Calculated properties

KNbCl<sub>6</sub> (potassium hexachloroniobate(V)) (space group No. 15); r2SCAN+rVV10; volume 25.9 Å3/atom
Bi<sub>2</sub>CuPt<sub>7</sub>Sb<sub>2</sub> (space group No. 139); r2SCAN; volume 20.6 Å3/atom
NiMg<sub>4</sub>La (space group No. 51); r2SCAN; volume 22.8 Å3/atom
Cs4BaCa3F12 (space group Im-3m); r2SCAN; volume 20.2 Å3/atom
Ag<sub>2</sub>YSbSe<sub>4</sub> (space group No. 10); r2SCAN; volume 24.0 Å3/atom
Co<sub>3</sub>Mn<sub>2</sub>Si (space group No. 65); r2SCAN; volume 11.2 Å3/atom
KPuO<sub>5</sub>As (space group No. 15); r2SCAN; volume 16.2 Å3/atom
C<sub>17</sub>H<sub>12</sub>ClNO (space group No. 2); r2SCAN+rVV10; volume 10.0 Å3/atom